Computed values

Al1 In1 Sb2 [No. 8], (010) facet, 8.6 Å slab by PET-OMat-S (machine-learned potential) → surface formation energy 0.26 J/m2
hexagonal close-packed yttrium, (10-11) facet, 8.2 Å slab by PBE (remark: doubtful: it includes the strain energy of another functional's geometry) → surface formation energy 1.00 J/m2
Fe4CoNi2 [R-3m], (0001) surface, 5.7 Å film by PBE → surface formation energy 2.08 J/m2
bismuth oxyselenide [No. 139], (101) facet, 3.7 Å slab by r²SCAN (remark: doubtful: it includes the strain energy of another functional's geometry) → surface formation energy 0.39 J/m2
Li1 N3 Si2 [No. 36], (110) facet, 4.6 Å slab by PBE+D3 (remark: doubtful: it includes the strain energy of another functional's geometry) → surface formation energy 1.98 J/m2
CsCl-type YIr, (110) facet, 14.3 Å slab by PBEsol → surface formation energy 1.62 J/m2
Al1 O6 Sc1 Y2 [No. 148], (11-20) facet, 5.5 Å slab by PBEsol → surface formation energy 1.14 J/m2
Rh1 Sn1 [No. 198], (001) facet, 7.6 Å slab by PW91 (remark: doubtful: it includes the strain energy of another functional's geometry) → surface formation energy 0.81 J/m2
N2 Nb1 Ta1 [No. 187], (11-20) facet, 5.9 Å slab by PET-OMAD-S (machine-learned potential) → surface formation energy 2.53 J/m2
As2 Mn2 Sr1 [No. 164], (11-20) facet, 4.0 Å slab by SevenNet-0 (machine-learned potential) (remark: not the ground state) → surface formation energy 0.65 J/m2
stishovite (silica), (001) facet, 9.4 Å slab by PBEsol → surface formation energy 2.93 J/m2 [experimental value: SiO2 (phase not stated): mean surface energy = 0.287 J/m² (surface free energy in vacuo)]
wurtzite silver bromide [No. 186], (11-20) facet, 8.7 Å slab by PET-MAD-S 1.6 (machine-learned potential) → surface formation energy 0.10 J/m2
CaC2-type barium peroxide, (001) facet, 6.9 Å slab by MS2 (remark: doubtful: it includes the strain energy of another functional's geometry) → surface formation energy 0.30 J/m2
tetragonal chromium monoboride, (110) facet, 6.1 Å slab by LDA (remark: doubtful: it includes the strain energy of another functional's geometry) → surface formation energy 3.55 J/m2
Na2ZnGeO4 [C2221], (110) surface, 10.9 Å film by PBEsol+D3 (remark: doubtful: it includes the strain energy of another functional's geometry) → surface formation energy 0.68 J/m2
Cl1 H4 Rb5 [No. 139], (001) facet, 6.2 Å slab by r²SCAN (remark: doubtful: it includes the strain energy of another functional's geometry) → surface formation energy 0.12 J/m2
NaY2ScS4 [C2/m], (010) surface, 5.8 Å film by PET-OMat-S (machine-learned potential) → surface formation energy 0.92 J/m2
Sb4 Se1 Te5 [No. 8], (010) facet, 8.5 Å slab by MACE-MPA-0 (machine-learned potential) → surface formation energy 0.22 J/m2
Ga1 Rh1 Th1 [No. 189], (10-10) facet, 12.3 Å slab by PBEsol → surface formation energy 1.64 J/m2
ScYN2 [P4/mmm], (110) surface, 11.7 Å film by PET-OMat-S (machine-learned potential) → surface formation energy 0.94 J/m2
PtPdGeSi [Pmn21], (100) surface, 5.4 Å film by PBE → surface formation energy 1.17 J/m2
tin [No. 64], (001) facet, 12.9 Å slab by PBEsol (remark: doubtful: it includes the strain energy of another functional's geometry) → surface formation energy 0.47 J/m2 [experimental value: Sn (I41/amd): mean surface energy = 0.685 J/m² (in Sn vapour, wire stretching)]
As1 Ga3 Sb2 [No. 119], (100) facet, 6.3 Å slab by LDA (remark: doubtful: it includes the strain energy of another functional's geometry) → surface formation energy 0.70 J/m2
Co1 Fe2 [No. 69], (100) facet, 5.7 Å slab by PBE → surface formation energy 2.51 J/m2